Calculations on HgMg$_{3}$O$_{4}$ [#31] with hybrid DFT (HSE06) yield a calculated band-gap energy of 2.6 eV.
With DFT (r2SCAN), we obtain for NbZr$_{2}$Ge [#123] a Nb quadrupolar coupling constant C$_{Q}$ (absolute value) of 48.4 MHz, a frequency of the uppermost Nb NQR line of 8.06 MHz, a principal component of the electric field gradient at the germanium site of 0.49 ×10²¹ V/m², an EFG asymmetry parameter η at the Ge site of 0.00, a Ge quadrupolar coupling constant C$_{Q}$ (absolute value) of 2.31 MHz and a frequency of the uppermost Ge NQR line of 0.385 MHz.
With r2SCAN+U+rVV10, we obtain for FrMnCl3 [P63/mmc] an E$_{form}$ of -2.0 eV per atom.
With DFT (r2SCAN), we obtain for Pd$_{4}$TiSc [#63] an absorptive part ε$_{2}$ of the interband dielectric function averaged from 800 to 2500 nm of 34.